Simulation summary

a single Ge atom adsorbed on TiN(111) with a complete O overlayer at the bulk-continuation N sites was studied in r2SCAN+rVV10 (remark: an idealized termination), where its adatom–O bond length (shortest) at the lowest-barrier diffusion transition state equals 1.89 angstrom, its vertical distance above the clean surface's outermost atom at the saddle of the minimum-barrier hop equals 1.49 angstrom, its Bader charge in the transition state (TS) of the easiest hop equals 1.34 e and its magnitude of the adatom's Hirshfeld magnetic moment (spin only) at the easiest hop's transition state equals 0.00 μB.
Within rev-vdW-DF2, an isolated Al adatom on the bare RuO₂(110) surface is found to have a shortest distance to an O atom at the most stable adsorption site of 1.83 angstrom, an adatom height at the lowest-energy site, relative to the outermost atom of the clean surface of 0.82 angstrom, a Bader charge at the most stable site of 1.79 e and a magnitude of the adatom's Hirshfeld magnetic moment (spin only) at the lowest-energy site of 0.54 μB.